DFT results

[Boltzmann equation in r²SCAN] B2O3 (diboron trioxide) (#44), temperature: 300: mean phonon thermal conductivity at room temperature calculated with the r2SCAN functional = 140.4 W m-1 K-1, smallest principal value of the lattice thermal conductivity tensor at room temperature from the Boltzmann transport equation with r²SCAN = 100.53 W m-1 K-1, κph anisotropy ratio (max/min, 300 K, r2SCAN-BTE) = 1.98, average frequency-normalised phonon linewidth at room temperature (Boltzmann transport, r2SCAN) = 0.38 %, off-diagonal fraction κOD/κL at room temperature (BTE, r2SCAN) = 0.20 % [experiment: B2O3 (amorphous): thermal conductivity 0.52 W/(m K) (298 K, hot-wire)]
[r²SCAN+rVV10] SrBi2O4 (C2/c), (22-1) surface: surface energy γ = 0.55 J m-2
[r²SCAN+rVV10] Al4As2S3 (#33): B0 = 46 GPa
[Boltzmann equation in r²SCAN] Lu2Y2C3 (#199), temperature: 300: average lattice thermal conductivity at room temperature from the Boltzmann transport equation with r2SCAN = 3.24 W m-1 K-1, smallest principal value of the lattice thermal conductivity tensor at room temperature from the Boltzmann transport equation with r²SCAN = 3.24 W m-1 K-1, κph anisotropy ratio (max/min, 300 K, r2SCAN-BTE) = 1.00, average frequency-normalised phonon linewidth at room temperature (Boltzmann transport, r2SCAN) = 2.08 %, off-diagonal fraction κOD/κL at room temperature (BTE, r2SCAN) = 10.75 %
[derived from AMSET without the carriers' screening of phonons (r²SCAN's bands fitted to HSE06's, with spin-orbit coupling), and from the phonons' Boltzmann equation (r²SCAN)] Cu3Au3Ta2Se8 (#160): maximum p-type thermoelectric figure of merit at 600 K (κL scaled from 300 K) = 1.11
[r²SCAN+rVV10] CuCd2AlSe4 (#121): modulus of rigidity (G) = 20 GPa, Young's modulus (Y) = 54 GPa
[r²SCAN+rVV10] WAs2Te2 (R3m): crystallographic density Dx = 7.64 g/cm^3, energy relative to competing phases = 23 meV atom⁻¹, E_coh = 3.93 eV/atom
[r2SCAN] MgTa3N4 (#164): modulus of rigidity (G) = 80 GPa, Young's modulus (Y) = 220 GPa
[r2SCAN] TiWN3 (Imm2): V/N = 10.9 Å^3/atom
[Boltzmann equation in r²SCAN+rVV10] Pt2SiS6 (Pnnm): off-diagonal fraction κOD/κL at room temperature (BTE, r2SCAN) = 5.48 %, average frequency-normalised phonon linewidth at room temperature (Boltzmann transport, r2SCAN) = 2.84 %
[r²SCAN+rVV10] calcium metaborate-I: modulus of rigidity (G) = 43 GPa, Young's modulus (Y) = 111 GPa
[DD-RSH-CAM with spin-orbit coupling] K3NaTa4O12 (#160): calculated electronic band gap = 4.60 eV
[r2SCAN] LiHf3N4 (#217): magnetic moment per atom = 0.00 μB per atom
[r2SCAN] Sr6CaBi2F10(105) slab (#139): surface energy γ = 0.55 J m-2
[r²SCAN+rVV10] Ag3Cd3Ga11Te20 (#146): crystallographic density Dx = 5.85 g/cm^3, energy relative to competing phases = 35 meV atom⁻¹, E_coh = 2.98 eV/atom
[r2SCAN] Sr6ScAl(BO3)6(11-20) slab (#148): surface energy γ = 1.05 J m-2